Calculated properties

At the r2SCAN+D3(BJ) level, Mg2Ca2Sr2SbAsP2 (space group Cm, monoclinic) shows an excess enthalpy over a mechanical mixture of Cm Sr2Ca2Mg2AsP3 and Cm Sr2Ca2Mg2Sb3As of 10.86 meV/atom.